Calculated properties

DD-r2SCAN run on alpha-quartz SiO₂, H–P defect pair (Hᵢ–P_Si), total magnetic moment 0 μB for q = 0 and 1 μB for q = -1 (remark: one charge is never the lowest (negative U); one vibration describes it poorly; from an extrapolated curve; such barriers missed their lab check, and real ones can be far lower) finished: classical capture barrier from the configuration-coordinate curves (electron capture at charge 0) = 0.40 eV, Marcus capture barrier (electron capture at charge 0) = 0.28 eV
PBEsol ΔSCF on r2SCAN+rVV10 geometries run on fluorinated (001) surface of monoclinic HfO₂ with a bridging F coverage of 7.6 nm⁻², C atom (bonded to H, 2 C and Ru, and to Hf of the surface) of intact adsorbed Ru(EtCp)2, adsorbate coverage of 0.95 per nm² (remark: its lab check passed, but had no case like this; one of several forms of this termination; the surface is metastable, as it has a lower form) finished: core-level C 1s binding energy (from the vacuum level of the adsorbate-free surface, calibrated to one measured line) = 289.84 eV
r2SCAN+rVV10 run on amorphous InGaZnO₄ with a surface OH density of 6.9 nm⁻², gain peak (mostly the O-H stretch of hydrogen-bonded OH bonded to Ga and In) in the infrared difference spectrum (after less before, reacting groups only, field normal to the surface, 20 cm-1 line width) of the step O-ZrCl3* + H2O → O-ZrCl2(OH)* + HCl (earlier: ZrCl4 binds at O-H and loses Cl as HCl), A_cell = 1.2 nm² (remark: not checked against measurements; one small patch, and a learned potential made the glass; other bonds also changed, which the equation doesn't show; the product may have lower forms) finished: infrared intensity gained (per cell, as that of one line of the same height) = 16 km/mol
PBEsol run on bare molybdenum (110) substrate, band of the W-C stretch of C bonded to three Mo, O and W (one mode per cell) at the reacting site after the step W(CO)6 → W(CO)5* + CO*, A_cell = 1.1 nm² (remark: such values missed their lab check in r2SCAN+rVV10; the product may have lower forms) finished: harmonic wavenumber = 389 cm-1